At the r2SCAN level, Cd2LaSbO6 [P42/n] shows an ion-clamped dielectric constant (r²SCAN) of 4.47.